NaAlPo2 (space group I4/mcm) was studied in DFT-HSE06, where its calculated Eg (direct) equals 1.47 eV. Within DFT-HSE06, KHgSbS3 (space group C2/c) is found to have a calculated Eg (direct) of 2.80 eV.